Calculated properties

* Al₂GaSe₃ (C2/m): r²SCAN (remark: doubtful: it includes the strain energy of another functional's geometry) formation energy -0.79 eV/atom
* Cu₄Ni₅Co (P4/mmm): PBEsol+SOC magnetic moment 0.30 μB/atom
* AlZnNi₄Ti₂ (P3̄m1): WC density of states within about 0.2 eV of the Fermi level 0.804 states/eV per atom
* CoSr₂Ge (R3m), +2% strain applied along the [0001] axis: r²SCAN lattice constant a 4.143 Å, lattice constant c 25.32 Å, density 4.060 g/cm³, mean distance to the nearest neighbour 2.791 Å, shortest distance from Sr to its first shell of neighbours 3.189 Å, longest distance from Sr to its first shell of neighbours 3.191 Å
* CdNiPt₄ (P4/mmm): AM05+SOC density of states within about 0.2 eV of the Fermi level 1.036 states/eV per atom, largest spin moment on one atom 0.643 μB, largest orbital moment on one atom, in size 0.057 μB
* Al₄Pt₂Mo₂Ti (C222), 4 GPa: PET-OMat-S (machine-learned potential) volume 15.2 Å³/atom
* Ga₂TeSe (P3m1): rev-vdW-DF2 formation energy -0.42 eV/atom
* Sn₂InAg₄Sb (I4/mmm): PBEsol (remark: without LO-TO splitting) highest zone-center phonon 149 cm-1
* HgF (I4/mmm): HSEsol theoretical smallest direct gap 3.601 eV, hole mass (harmonic mean over directions) 2.786 m_e
* Y₆As₂SbBi₃ (C2/m), -1.5% strain applied along the [100] axis: r²SCAN lattice constant a 18.65 Å, lattice constant b 4.336 Å, lattice constant c 8.708 Å, density 6.931 g/cm³, mean distance to the nearest neighbour 2.976 Å, shortest distance from As to its first shell of neighbours 2.907 Å
* NiFe₃Si₄ (R3): r²SCAN theoretical band gap 0.00 eV
* Pb5ZnSe6 (C2/m), +3% uniaxial strain along [001], other dimensions held: PBEsol (remark: doubtful) hole mass (harmonic mean over directions) 0.245 m_e
* InSbSe₄ (P1̄): HSE06+D3(BJ) theoretical band gap 0.00 eV
* Zn₅CdO₆ (P3m1): PBEsol+D3 theoretical smallest direct gap 0.153 eV
* VTi₃O₈ (Pm): PBEsol lattice constant a 5.898 Å, lattice constant b 3.711 Å, lattice constant c 8.944 Å, density 2.736 g/cm³, mean distance to the nearest neighbour 1.810 Å, β of the conventional cell 90.89 °
* GaInB₂As₄ (P1), -0.75% (001) biaxial strain: SevenNet-0+D3(BJ) (machine-learned potential) energy relative to the unstrained cell 0.519 meV/atom, mean in-plane stress, positive in tension -0.616 GPa